First-principles data

We ran r2SCAN+rVV10 on a Zr atom (bonded to 4 Cl, and to 3 O of the surface) of intact adsorbed ZrCl4 on clean anatase TiO2(101) surface (areal coverage of 0.86 per square nanometer) and found that its Zr-Cl bond length (min) is 2.35 Å, its Zr-Cl bond length (max) is 2.59 Å, its shortest Zr(adsorbate)–O(surface) bond length is 2.09 Å, its longest Zr–O bond length to the surface is 2.79 Å and its height relative to the topmost heavy atom of the surface before adsorption is 1.4 Å.